| Formula | Case | Functional | Remark | Lowest segregation energy, referenced to a substitutional site in bulk Cu (negative values favour segregation) [eV] |
|---|---|---|---|---|
| niobium impurity at the CSL Σ3 (111)[1-10] symmetric tilt boundary in face-centred cubic copper | Γ = 1/0.66 atoms/nm² | RPBE | the same calculation in r2SCAN missed its lab check | -0.03 |